Simulation summary

| formula | space group | system | theory | remark | result |
|---|---|---|---|---|---|
| gaseous InMe3(NH3) | - | name: amminetrimethylindium | B2GP-PLYP-D3(BJ)//ωB97X-D3(BJ) | not checked against measurements | vertical ionization energy 8.35 eV; adiabatic ionization energy 7.37 eV |
| amorphous Si3N4 with 4.3 NH2 and 4.3 NH per nm² | - | MoCl5 adsorbed on a full inhibitor layer of 2,2,6,6-tetramethyl-3,5-heptanedione (enol) (bound by Hthd + NH2* → C11H19O2* + NH3; 1.7 per nm²), 1.16 nm² cell, gas at 10 Pa | transition-state theory on HSE06-D3(BJ)//r2SCAN+rVV10 | not checked against measurements; its electronic state is in doubt; one patch of a glass that a learned potential made; the slab has a lower form; with estimated vibrations | log10 of the equilibrium fractional coverage by the intact molecule, ignoring reactions (400 °C) -8.6 |
| benzotriazole adsorbed on bare monoclinic WO3(001) | - | non-dissociative adsorption, θ = 0.92 nm⁻² | r2SCAN+rVV10 | - | deformation energy of the surface 0.27 eV; deformation energy of the adsorbate 0.06 eV; interaction energy of the deformed adsorbate and surface -1.85 eV; nonlocal dispersion term of the adsorption energy -0.39 eV |
| V₃P | P4₂/n, No. 86 | - | r2SCAN+rVV10//rev-vdW-DF2 | not checked against measurements | formation energy (from solid V and black phosphorus) -0.75 eV per atom |
| fluorinated m-HfO₂(1̄11) (18.3 F/nm²) with adsorbed F₂ | - | non-dissociative adsorption, θ = 0.76 nm⁻² | RPBE-D3//r2SCAN+rVV10 | not checked against measurements; the surface is metastable, as it has a lower form; at best metastable, as a reacted form is lower in r2SCAN+rVV10 | adsorption energy (negative if bound) -0.05 eV |
| wurtzite aluminum nitride | P6₃mc, No. 186 | substitutional cobalt on the aluminum site, ground-state configuration in each charge state | HSE06 | not checked against measurements | transition level above the valence band top at a hydrostatic volume change of -1.5% (0/-1) 2.157 eV; transition level above the valence band top at a hydrostatic volume change of +1.5% (0/-1) 2.065 eV; transition level above the valence band top at -2% biaxial strain in the (001) plane (0/-1) 2.380 eV; transition level above the valence band top at +2% biaxial strain in the (001) plane (0/-1) 1.823 eV; transition level above the valence band top at -1% strain under uniaxial stress along [100] in the most favourable orientation (0/-1) 2.172 eV; transition level above the valence band top at +1% strain under uniaxial stress along [100] in the most favourable orientation (0/-1) 2.062 eV |
| gas-phase reaction As(OiPr)3 + H2O → As(OH)(OiPr)2 + iPrOH | - | - | CCSD(T)//PBE0-D3(BJ) | not checked against measurements | reaction enthalpy at 298 K 8.8 kJ/mol |
| amorphous InGaZnO4 | - | O atom (bonded to 1 In, 1 Ga and 2 Zn; 3.84 Å from the defect) at an O vacancy (charge 0; the missing O was bonded to 2 Ga and 1 Zn; nearest metals In at 2.1 Å, Zn at 2.1 Å, Ga at 2.2 Å, Ga at 2.9 Å and In at 3.2 Å) | HSE06 on r2SCAN geometries | such values missed their lab check; a learned potential made the glass | quadrupole coupling C_Q of ¹⁷O 1.60 MHz |
| c-boron nitride | - | boron–nitrogen divacancy, charge -1, spin 1/2, about Cs symmetry, nucleus: B with 4 N at 1.51 to 1.59 Å, 1.51 Å from the atom with the most spin | r2SCAN on HSE06 geometries | - | quadrupole coupling eQVzz/h of ¹¹B 0.52 MHz; net spin on the atom (in its Voronoi cell) -0.009 electrons |
| Os (osmium) | P6₃/mmc, No. 194 | self-supporting film (orientation (112̄0), thickness 0.41 nm), 3 ML thick | PBEsol on rescaled r2SCAN geometries | functionals differ widely on its moments | largest atomic magnetic moment 0.00 μB |
| O-vacancy defect near the interface between HfO₂ and Si(001) | - | 3.2 Å into amorphous HfO₂ from interface 2, the lower (001) face of Si against HfO₂, site bonded to 3 Hf | TASK | one site in one model; not converged with the cell's size; a lower structure may be missing; the same calculation in HSE06 missed its lab check | effective correlation energy U (charge +1) 0.85 eV |
| hydroxylated hexagonal La₂O₃(0001) surface with 10.0 OH/nm² | - | band of the O-H stretch of OH bonded to three La (8 modes per cell), simulation cell of 1.2 nm² | rev-vdW-DF2 | one of several forms of this termination | mean length of the stretching bonds 0.972 Å |
| isolated neutral Sb–La atom pair | - | lowest-energy state found, separate α and β spatial orbitals | scalar-relativistic r2SCAN | - | expectation value of S² (2.4 Å apart) 0.00; expectation value of S² (2.6 Å apart) 0.00 |
| gas-phase dissociative electron attachment e⁻ + SiH2(NMe2)2 → SiH(NMe2)2 + H⁻ | - | - | r2SCAN-D4//ωB97X-D3(BJ) | not checked against measurements | thermochemical threshold energy at 0 K 3.01 eV |
| bare Ir(111) | - | C atom (in C8H13Pt; bonded to 3 C) of the adsorbed product of the step Pt(MeCp)Me3 → Pt(MeCp)Me2* + Me*, coverage 0.98 per nm² | r2SCAN ΔSCF on r2SCAN+rVV10 geometries | not checked against measurements; the product may have lower forms | core-level C 1s binding-energy shift (relative to C bonded to 3 C and Pt in gaseous Pt(MeCp)Me3, after adding the adsorbate-free surface's work function) -1.49 eV; initial-state part of the C 1s shift (relative to C bonded to 3 C and Pt in gaseous Pt(MeCp)Me3, after adding the adsorbate-free surface's work function) 1.68 eV; final-state (screening) part of the C 1s shift (relative to C bonded to 3 C and Pt in gaseous Pt(MeCp)Me3, after adding the adsorbate-free surface's work function) -3.17 eV |
| amorphous phase of SiO₂ | - | one Ne atom, most favorable site in one cell, center to nearest glass atom 2.95 Å before insertion, shortest contact after insertion 2.97 Å for Ne–O | r2SCAN+rVV10 | not checked against measurements; a learned potential made the glass | solution energy (from the free gas, negative if bound) -0.16 eV; zero-point correction to the solution energy 0.01 eV |
| clean Ag(100) surface after uptake of 18.1 Br atoms/nm² | - | reaction HBr(g) → Br(surface) + 1/2 H2(g), cell area 1.33 nm² | RPBE//r2SCAN+rVV10 | r2SCAN+rVV10 missed its lab check; a rebuilt layer, which a real surface needn't reach | mean reaction energy (from zero up to this coverage) -0.36 eV |
| tmeda adsorbed on Ni(111) | - | tmeda: tetramethylethylenediamine | r2SCAN+rVV10//rev-vdW-DF2 | the same calculation in rev-vdW-DF2 missed its lab check on binding energies | harmonic free energy of adsorption at 10 Pa (200 °C) -0.40 eV; harmonic free energy of adsorption at 10 Pa (300 °C) -0.10 eV; harmonic free energy of adsorption at 10 Pa (400 °C) 0.20 eV |
| fcc Cu Σ13 (320)[001] symmetric tilt GB with Mn at the boundary | - | Cu-site substitution, solute areal density 4.34 nm⁻² | r2SCAN + Landauer transport | this method missed its lab check on pure metals' clean boundaries; what a magnetic solute adds depends strongly on the functional; may not be converged | specific resistance of one spin channel alone (spin up) 0.260 fΩ m²; specific resistance of one spin channel alone (spin down) 0.650 fΩ m² |
| Cu₄Ti | Pnma, No. 62 | r2SCAN-relaxed structure, b < a < c | LAK | - | mean Fermi velocity 3.68 ×10⁵ m/s |
| NiSi (nickel monosilicide) | Pnma, No. 62 | randomly located carbon interstitial defects (C_i), 3.1 per 100 lattice sites, initial site selected by a machine-learning potential | LDA on PBEsol geometries | the interstitials may not be on their most stable site; many defects may have changed form on relaxing | density of states at the Fermi level 0.30 states/(eV atom) |
| H₂* → 2 H* on N(CH₃)₂-precovered Mo(110) (2.7 N(CH₃)₂/nm²) | - | A = 1.12 nm² | r2SCAN+rVV10//rev-vdW-DF2 | not checked against measurements; an adsorbed state may be short-lived | reaction energy (each species adsorbed separately) -1.22 eV |
| zinc-blende BP | F-43m | interstitial Mg, charge +2, no free-carrier scattering, 1e20 defects/cm³ | HSE06 (partly with r2SCAN force constants) + T-matrix and Boltzmann transport | the same calculation in r2SCAN missed its lab check on dopants that give free carriers; from a small supercell, whose images affect the defect strongly | mean phonon-defect scattering rate (1.5 THz) 0.045 ns⁻¹; mean phonon-defect scattering rate (2 THz) 0.15 ns⁻¹; mean phonon-defect scattering rate (3 THz) 0.83 ns⁻¹; mean phonon-defect scattering rate (4 THz) 3.1 ns⁻¹; mean phonon-defect scattering rate (6 THz) 29 ns⁻¹; mean phonon-defect scattering rate (8 THz) 99 ns⁻¹ |
| the gas-phase dissociation WOF2⁻ → WF2⁻ + O | - | - | ωB97M-V//ωB97X-D3(BJ) | not checked against measurements; a ground state's spin is unsure | dissociation energy at 0 K 7.79 eV |
| vapor-phase SiH₄ addition to VOCl₃ producing VH(SiH₃O)Cl₃ | - | - | PW6B95-D3(BJ)//ωB97X-D3(BJ) | not checked against measurements | activation enthalpy at 298 K (from separated reactants, singlet path) 96.6 kJ/mol |
| polar orthorhombic Hf₀.₅Zr₀.₅O₂ (space group 29) with cation-site Y at 6.25% and compensating O vacancies on 1.56% of the O sublattice | - | (001) film, -1% biaxial strain, one Hf₁₅Zr₁₅Y₂O₆₃ SQS | LDA | not checked against measurements | theoretical band gap (counting any defect levels) 3.36 eV |
| amorphous In-Zn oxide (In:Zn = 2:1) | - | O atom (of a hydroxyl; neighbours Zn at 1.98 Å (which has 4 O), Zn at 2.15 Å (5 O), In at 2.30 Å (5 O); H at 0.968 Å; 0.97 Å from the defect) at interstitial H (charge -1; as a hydroxyl; nearest metals Zn at 2.3 Å, Zn at 2.5 Å, In at 2.7 Å, In at 2.9 Å and In at 2.9 Å) | r2SCAN | such values missed their lab check; a learned potential made the glass; it may ionize in a larger cell; metals trap two of the electrons, and in HSE06 such forms are almost never as stable as charge +1; includes a lasting rearrangement of the glass | quadrupole coupling C_Q of ¹⁷O -6.38 MHz; field-gradient asymmetry η 0.32 |
| tetragonal (P42/nmc) phase of ZrO₂ doped with Ga on 6.25% of cation sites, with 1.56% of the O sites vacant for charge compensation | - | coherent with the (111) plane of the polar phase at -1% biaxial strain, in its own most stable orientation, one SQS supercell (Zr₃₀Ga₂O₆₃) | r2SCAN | not checked against measurements | shortest edge of the pseudocubic cell 5.075 Å; middle edge of the pseudocubic cell 5.082 Å; longest edge of the pseudocubic cell 5.234 Å |
| AlN (wurtzite), In content 33.3% of cation sites | - | (0001) film, 0% biaxial strain, one Al₃₂In₁₆N₄₈ SQS | r2SCAN+rVV10 | not checked against measurements | longitudinal sound speed along c at open circuit 8.47 km/s |
| the gas-phase dissociative electron attachment e⁻ + Ti(NMe2)2 → Ti(NMe2) + NMe2⁻ | - | - | ωB97M-V//ωB97X-D3(BJ) | not checked against measurements; a ground state's spin is unsure | thermochemical threshold energy at 0 K 2.99 eV |
| amorphous In-Ga-Zn oxide (In:Ga:Zn = 4:2:3) | - | Zn atom (bonded to 4 O; 3.47 Å from the defect) at an O vacancy holding one H (charge -1; as H on metal; the missing O was bonded to 1 In, 1 Ga and 2 Zn; nearest metals Ga at 1.7 Å, Zn at 2.1 Å, In at 2.5 Å, Zn at 2.9 Å and Zn at 3.5 Å) | r2SCAN | not checked against measurements; a learned potential made the glass; it may ionize in a larger cell; metals trap two of the electrons, and in HSE06 such forms are almost never as stable as charge +1; without the cell's charged background, about 0.2 eV higher per unit of positive charge; with the core hole its sign may differ | initial-state Zn 1s binding-energy shift (relative to its element's mean in the defect-free film) -0.30 eV; initial-state Zn 1s binding-energy shift (relative to the same atom without the defect) -0.05 eV |
| O vacancy in the vicinity of the a-InGaZnO₄/a-Al₂O₃ interface | - | a-InGaZnO₄ side, 2.4 Å from interface 1, local coordination 2 Ga + 1 Zn, Fermi level at the valence band maximum of a-InGaZnO₄, O₂ molecule reference | HISS | one site in one model; not checked against measurements | formation energy (charge +1) 1.29 eV; formation energy (charge 0) 4.22 eV |